Compound, Case, Method, Remark, "log10 of the net turnover frequency in s⁻¹ at 150 °C, neglecting competing reactions", "log10 of the net turnover frequency in s⁻¹ at 250 °C, neglecting competing reactions", "log10 of the net turnover frequency in s⁻¹ at 350 °C, neglecting competing reactions"
"methylated amorphous SiO2 (a model of SiOCH), with 2.8 Si-CH3 and 1.4 OH per nm²", "reaction [C4H10O3P]* + Ru(tmm)(CO)3 → [C4H10O3P]Ru(tmm)(CO)2* + CO (Ru(tmm)(CO)3 = tricarbonyl(trimethylenemethane)ruthenium) at a full inhibitor layer of butylphosphonic acid (bound by BuPO3H2 + OH* → PC4H10O3* + H2O; 0.7 per nm²), 1.45 nm² cell, gas at 10 Pa", transition-state theory on HSE06-D3(BJ)//r²SCAN+rVV10, not checked against measurements; an unconfirmed saddle; one patch of a glass that a learned potential made; the slab may have a lower form; with estimated vibrations, -16.8, -13.7, -11.5